Computed values

formula; case; theory; remark; result
gas-phase oxidative addition MoCp(CO)(NO) + CH3OH → MoH(CH3O)Cp(CO)(NO); -; ωB97X-D3(BJ); -; Hirshfeld charge on the Mo in the product 0.51 e
the gas-phase reaction MoO2Br2 + cyclo[NHSiH2NHSiH2] → MoO2(NHSiH2NHSiH2Br)Br; "second reactant: a molecular model of a silazane ring of two Si; surface modeled: silicon nitride"; ωB97X-D3(BJ); the new group bends back onto the metal, which a surface may not allow; "Hirshfeld charge on the Mo in the product 0.87 e; Hirshfeld charge on the Si at the reaction site in the product 0.35 e"
gas-phase reaction MoOF4 + cyclo[OSiH2OSiH2] → MoO(OSiH2OSiH2F)F3; "second reactant: a molecular model of a siloxane ring of two Si; surface modeled: silica"; ωB97X-D3(BJ); the new group bends back onto the metal, which a surface may not allow; "Hirshfeld charge on the Mo in the product 1.06 e; Hirshfeld charge on the Si at the reaction site in the product 0.52 e"
the gas-phase addition MoO2I2 + SiH4 → MoO(SiH3)(OH)I2; -; ωB97X-D3(BJ); -; Hirshfeld charge on the Mo in the product 0.65 e
gas-phase addition MoO2(acac)2 + H2 → MoH(O)(acac)2(OH); acac: acetylacetonate; ωB97X-D3(BJ); -; Hirshfeld charge on the Mo in the product 0.84 e
gas-phase oxidative addition MoCp(CO)(NO) + SiH4 → MoH(SiH3)Cp(CO)(NO); -; ωB97X-D3(BJ); the bond is only partly broken in the product; Hirshfeld charge on the Mo in the product 0.34 e
the gas-phase oxidative addition MoCp2 + CH3OH → MoH(CH3O)Cp2; -; ωB97X-D3(BJ); -; Hirshfeld charge on the Mo in the product 0.49 e
gas-phase reaction MoCl5 + cyclo[OSiH2OSiH2OSiH2OSiH2] → Mo(OSiH2OSiH2OSiH2OSiH2Cl)Cl4; "second reactant: a molecular model of a siloxane ring of four Si; surface modeled: silica"; ωB97X-D3(BJ); -; "Hirshfeld charge on the Mo in the product 0.75 e; Hirshfeld charge on the Si at the reaction site in the product 0.39 e"
the gas-phase insertion MoH2Cp2 + SiH2 → MoH(SiH3)Cp2; -; ωB97X-D3(BJ); -; "Hirshfeld charge on the Mo in the product 0.32 e; Hirshfeld charge on the Si in the product 0.08 e"
homogeneous gas reaction MoOF4 + H2 → MoH(OH)F4 (addition route); -; ωB97X-D3(BJ); -; Hirshfeld charge on the Mo in the product 1.01 e
vapor-phase oxidative addition (OA) step MoI4 + SiH4 → MoH(SiH3)I4; -; ωB97X-D3(BJ); a species has a lower, rearranged form; Hirshfeld charge on the Mo in the product 0.34 e
homogeneous gas reaction MoO2F2 + Si2H6 → Mo(SiH3O)2F2 (addition route); -; ωB97X-D3(BJ); -; "Hirshfeld charge on the Mo in the product 0.95 e; Hirshfeld charge on the Si at the reaction site in the product 0.39 e"
homogeneous gas reaction MoOCl4 + N2H4 → Mo(NH2NH)(OH)Cl4 (addition route); -; ωB97X-D3(BJ); -; Hirshfeld charge on the Mo in the product 0.73 e
homogeneous gas reaction MoOCl4 + SiH4 → MoH(SiH3O)Cl4 (addition route); -; ωB97X-D3(BJ); a species has a lower, rearranged form; "Hirshfeld charge on the Mo in the product 0.74 e; Hirshfeld charge on the Si in the product 0.38 e"
the gas-phase addition MoO2F2 + SiH4 → MoO(SiH3)(OH)F2; -; ωB97X-D3(BJ); -; Hirshfeld charge on the Mo in the product 0.90 e
homogeneous gas reaction MoO2Cl2 + N2H4 → MoO(NH2NH)(OH)Cl2 (addition route); -; ωB97X-D3(BJ); -; Hirshfeld charge on the Mo in the product 0.82 e
gas-phase reaction Mo(cyclo[CH2CHCHCHCHCHCH])(CO)2 + Si(NH2)4 → MoH(cyclo[CH2CHCHCHCHCHCH])(NHSi(NH2)3)(CO)2; "second reactant: a molecular model of an amino group; surface modeled: silicon nitride"; ωB97X-D3(BJ); -; Hirshfeld charge on the Mo in the product 0.40 e
gas-phase reaction MoOCl4 + B(OH)(OSiH3)2 → Mo(OB(OSiH3)2)(OH)Cl4; "second reactant: a molecular model of boron's hydroxyl; surface modeled: silica"; ωB97X-D3(BJ); -; Hirshfeld charge on the Mo in the product 0.86 e
gas-phase reaction MoOF4 + Si(OH)(CH3)(OSiH3)2 → Mo(OSi(CH3)(OSiH3)2)(OH)F4; "second reactant: a molecular model of a silanol beside a methyl; surface modeled: a low-k organosilicate"; ωB97X-D3(BJ); -; Hirshfeld charge on the Mo in the product 1.10 e
the gas-phase reaction MoOF4 + cyclo[OSiH2OSiH2OSiH2] → MoO(OSiH2OSiH2OSiH2F)F3; "second reactant: a molecular model of a siloxane ring of three Si; surface modeled: silica"; ωB97X-D3(BJ); the new group bends back onto the metal, which a surface may not allow; "Hirshfeld charge on the Mo in the product 1.06 e; Hirshfeld charge on the Si at the reaction site in the product 0.51 e"
gas-phase reaction Mo(cyclo[CH2CHCHCHCHCHCH])(CO)2 + HOSiH2OSiH2OH → MoH(cyclo[CH2CHCHCHCHCHCH])(OSiH2OSiH2OH)(CO)2; "second reactant: a molecular model of a pair of neighbouring silanols; surface modeled: silica"; ωB97X-D3(BJ); a species has a lower, rearranged form; Hirshfeld charge on the Mo in the product 0.43 e
insertion MoO2Cl2(g) + SiF2(g) → MoO2(SiClF2)Cl(g); -; ωB97X-D3(BJ); a species has a lower, rearranged form; "Hirshfeld charge on the Mo in the product 0.79 e; Hirshfeld charge on the Si in the product 0.37 e"
gas-phase oxidative addition MoCp2 + NH3 → MoH(NH2)Cp2; -; ωB97X-D3(BJ); -; Hirshfeld charge on the Mo in the product 0.47 e
homogeneous gas reaction MoO2I2 + HCl → MoO(OH)ClI2 (addition route); -; ωB97X-D3(BJ); -; Hirshfeld charge on the Mo in the product 0.76 e
the gas-phase reaction MoOF4 + Si(O)(OSiH3)2 → MoO(OSiF(OSiH3)2)F3; "second reactant: a molecular model of a silanone, which is an Si=O; surface modeled: silica"; ωB97X-D3(BJ); the new group bends back onto the metal, which a surface may not allow; "Hirshfeld charge on the Mo in the product 1.07 e; Hirshfeld charge on the Si at the reaction site in the product 0.63 e"
gas-phase reaction Mo(MeCp)(CO)(NO) + Si(OH)2(OSiH3)2 → MoH(OSi(OH)(OSiH3)2)(MeCp)(CO)(NO); "second reactant: a molecular model of a geminal silanol; surface modeled: silica"; ωB97X-D3(BJ); -; Hirshfeld charge on the Mo in the product 0.51 e
gas-phase reaction MoO2Br2 + Si(O)(OSiH3)2 → MoO2(OSiBr(OSiH3)2)Br; "second reactant: a molecular model of a silanone, which is an Si=O; surface modeled: silica"; ωB97X-D3(BJ); -; "Hirshfeld charge on the Mo in the product 0.92 e; Hirshfeld charge on the Si at the reaction site in the product 0.54 e"